DFT results

* (110) Ba2TiVO6 surface (I4/mmm, #139), Ba2O2-terminated, with TiVO4 beneath, from the bulk band edges: hybrid DFT (HSE06) electron affinity (EA) 1.04 eV
* HfO2 (Pca21), Si on Hf's site next to Sr on Hf's site: hybrid DFT (HSE06) (remark: some electrons of Si_Hf–Sr_Hf(-4) may be the host's own) (-2/-4) CTL above the VBM 5.50 eV, (-2/-4) CTL below the CBM 0.59 eV